Q: What does r2SCAN on HSE06 geometries give for Ge on La's site next to a vacancy of La in hexagonal La2O3 (P-3m1) (charge -1, spin 1/2, about C1 symmetry, nucleus: O with 4 La at 2.37 to 2.48 Å, 2.78 Å from the atom with the most spin) (remark: this charge is never the stable one)?
A: The e²qQ/h for ¹⁷O is -1.40 MHz and the ∫(ρ↑ − ρ↓) dV over the atom's Voronoi cell is 0.072 electrons.

Task: estimate the r2SCAN on HSE06 geometries result for F on O's site next to interstitial H in ZrSiO4 (I41/amd) (charge +1, spin 1/2, about C1 symmetry, nucleus: O with 1 Si at 1.62 Å and 2 Zr at 2.13 to 2.27 Å, 2.27 Å from the atom with the most spin) (remark: this charge is never the stable one).
Answer: e²qQ/h for ¹⁷O -2.70 MHz and ∫(ρ↑ − ρ↓) dV over the atom's Voronoi cell 0.014 electrons

Task: estimate the r2SCAN on HSE06 geometries result for a Pt-on-Zn substitution (PtZn) in zincite (ZnO) (charge -1, spin 1/2, about Cs symmetry, nucleus: O with 3 Zn at 1.90 to 2.01 Å and 1 Pt at 2.04 Å, 2.04 Å from the atom with the most spin, mean of 2 alike).
Answer: e²qQ/h for ¹⁷O -2.79 MHz and ∫(ρ↑ − ρ↓) dV over the atom's Voronoi cell 0.037 electrons

Task: estimate the DD-PBE0 on HSE06 geometries result for an Os-on-Ti substitution (OsTi) in rutile (TiO2) (charge 0, spin 1, about D2h symmetry, nucleus: O with 3 Ti at 1.90 to 1.99 Å, 5.39 Å from the atom with the most spin, mean of 4 alike) (remark: the sign means little, as η is near 1).
Answer: e²qQ/h for ¹⁷O 1.46 MHz

Q: What does r2SCAN on HSE06 geometries give for a complex of a Sc-on-Zr substitution and a Ta-on-Zr substitution (ScZr–TaZr) in m-ZrO2 (charge +1, spin 1/2, about C1 symmetry, nucleus: O with 1 Sc at 2.06 Å and 2 Zr at 2.07 to 2.12 Å, 2.84 Å from the atom with the most spin)?
A: The e²qQ/h for ¹⁷O is 0.98 MHz and the ∫(ρ↑ − ρ↓) dV over the atom's Voronoi cell is 0.062 electrons.

Q: What does r2SCAN on HSE06 geometries give for Al on Ge's site next to interstitial H in alpha-quartz GeO2 (P3121) (charge +1, spin 1/2, about C1 symmetry, nucleus: O with 1 Al at 1.82 Å and 1 Ge at 1.83 Å, with the most spin) (remark: HSE06, which gave the structure, may spread the hole too far)?
A: The e²qQ/h for ¹⁷O is -8.91 MHz and the ∫(ρ↑ − ρ↓) dV over the atom's Voronoi cell is 0.648 electrons.

Q: What does r2SCAN on HSE06 geometries give for a complex of a Si-on-Hf substitution and a W-on-Hf substitution (SiHf–WHf) in m-HfO2 (charge -1, spin 1/2, about C1 symmetry, nucleus: O with 1 Si at 1.70 Å and 2 Hf at 2.13 Å, 5.72 Å from the atom with the most spin) (remark: may be spin-contaminated)?
A: The e²qQ/h for ¹⁷O is 2.41 MHz and the ∫(ρ↑ − ρ↓) dV over the atom's Voronoi cell is -0.044 electrons.

Q: What does PBEsol on HSE06 geometries give for a complex of an Y-on-Al substitution and a Zn-on-Al substitution (YAl–ZnAl) in α-Al2O3 (charge +1, spin 1, about C1 symmetry, nucleus: O with 2 Al at 1.89 to 1.91 Å, 1 Zn at 2.05 Å and 1 Y at 2.12 Å, 2.61 Å from the atom with the most spin) (remark: the sign means little, as η is near 1)?
A: The e²qQ/h for ¹⁷O is -3.08 MHz.

Task: estimate the r2SCAN on HSE06 geometries result for Al on Hf's site next to Al on Zr's site in HfZrO4 (Pc) (polar orthorhombic phase, Hf and Zr in alternate (001) planes, charge -1, spin 1/2, about C1 symmetry, nucleus: O with 2 Zr at 2.00 to 2.10 Å and 1 Hf at 2.03 Å, 2.83 Å from the atom with the most spin) (remark: this charge is never the stable one; the sign means little, as η is near 1).
Answer: e²qQ/h for ¹⁷O -1.16 MHz

Q: What does r2SCAN on HSE06 geometries give for Be on Ga's site next to In on Ga's site in β-Ga2O3 (C2/m) (charge 0, spin 1/2, on the Ga site with 4 O at a mean 1.84 Å and the Ga site with 6 O at a mean 2.00 Å, about C1 symmetry, nucleus: O with 1 Be at 1.84 Å, 1 Ga at 2.10 Å and 1 In at 2.22 Å, with the most spin)?
A: The e²qQ/h for ¹⁷O is -12.0 MHz and the ∫(ρ↑ − ρ↓) dV over the atom's Voronoi cell is 0.794 electrons.

Task: estimate the r2SCAN on HSE06 geometries result for a complex of an Al-on-In substitution and a N-on-O substitution (AlIn–NO) in bixbyite In2O3 (Ia-3) (charge +2, spin 1/2, on the In site with 6 O at a mean 2.19 Å, about C1 symmetry, nucleus: O with 1 N at 1.37 Å and 2 In at 2.28 to 2.36 Å, 1.37 Å from the atom with the most spin).
Answer: e²qQ/h for ¹⁷O -11.2 MHz and ∫(ρ↑ − ρ↓) dV over the atom's Voronoi cell 0.206 electrons

Q: What does PBEsol on HSE06 geometries give for a complex of a Ti-on-Mg substitution and the H interstitial (Ti_Mg–H_i) in MgO (Fm-3m) (charge 0, spin 1/2, about Cs symmetry, nucleus: O with 5 Mg at 2.00 to 2.25 Å, 1 H at 2.01 Å and 1 Ti at 2.18 Å, 2.18 Å from the atom with the most spin) (remark: the sign means little, as η is near 1)?
A: The e²qQ/h for ¹⁷O is -1.22 MHz.